Simulation summary

[HSE06] Mn₂Hg₅, (100)-oriented film, thickness ~10 Å, Ag replacing the outermost Hg atoms: total magnetic moment per atom = 1.29 Bohr magnetons per atom